Calculated properties

| Formula | Space group | Functional | Bulk modulus [GPa] |
|---|---|---|---|
| TlNa3F6 | P21/c, #14 | r2SCAN | 41 |